Cu3In2 in Fddd by SevenNet-l3i5 (machine-learned potential) → softest optical mode frequency at q = 0 (negative if unstable) -51.55 1/cm
C2N4O4Se3 in C2/c by SevenNet-0+D3(BJ) (machine-learned potential) → average volume per atom 16 Å^3/atom
Cu2PbTe3 in Imm2, under 2 GPa by r2SCAN meta-GGA → electronic density of states near the Fermi level (within about 0.2 eV) 0.480 states/eV per atom, Hill shear modulus 15.04 GPa, E_VRH 41.44 GPa, polycrystalline Poisson's ratio ν (Hill average) 0.378, aggregate compressional wave velocity V_P 3.322 km s⁻¹, shear sound speed (polycrystalline) 1.473 km s⁻¹
CoZn in Pmmn by PBEsol+SOC → electronic density of states near the Fermi level (within about 0.2 eV) 0.686 states/eV per atom, maximum site-projected spin moment 1.277 μ_B, largest single-atom μ_orb (magnitude) 0.072 μ_B
C7H8N4S in P21, under biaxial strain of -1% in the (001) plane by HSE06+D3 → calculated minimum direct energy gap 3.862 eV
La2HfScGa4 in P4/mmm by r2SCAN meta-GGA → electronic density of states near the Fermi level (within about 0.2 eV) 0.599 states/eV per atom
Cu2SiS4 in I-42m by r2SCAN meta-GGA → electronic density of states near the Fermi level (within about 0.2 eV) 0.851 states/eV per atom
Mn2GeSe4 in I-42m, -2.4% uniaxial strain along [001] by MACE-MPA-0 (machine-learned potential) → E_strained − E_unstrained 0.673 meV per atom, uniaxial tensile stress (negative in compression) -0.312 GPa
YCr2AlO6 in R3 by GGA-PBEsol → single-crystal elastic constant C44 106.7 GPa, maximum site-projected spin moment 2.517 μ_B, polycrystalline Poisson's ratio ν (Hill average) 0.304, aggregate compressional wave velocity V_P 7.949 km s⁻¹, shear sound speed (polycrystalline) 4.216 km s⁻¹, Debye temperature from elastic wave velocities 646.0 K
Ba3Tl2O6 in I4/mmm by GGA-PBEsol → electronic density of states near the Fermi level (within about 0.4 eV) 0.079 states/eV per atom
UGeSe in I4/mmm by PBEsol+SOC (remark: doubtful) → electronic density of states near the Fermi level (within about 0.2 eV) 1.442 states/eV per atom, maximum site-projected spin moment 1.251 μ_B, largest single-atom μ_orb (magnitude) 1.759 μ_B [expt.: ordered moment 0.3 μB (UGeTe type, for U)]
RbHf2Cl6 in P-31m by DFT-LDA → electronic density of states near the Fermi level (within about 0.2 eV) 0.819 states/eV per atom
Y2FeAl4Ge2 in I4/mmm by OFR2 → electronic density of states near the Fermi level (within about 0.2 eV) 0.415 states/eV per atom
Hf2SSe3 in Pm by r²SCAN+rVV10 → average volume per atom 25 Å^3/atom
Sn7SSe5Te in R3m by GGA-PBEsol → average volume per atom 26 Å^3/atom
Co2CuSn4 in C2/m by GGA-PBEsol → softest optical mode frequency at q = 0 (negative if unstable) 37.92 1/cm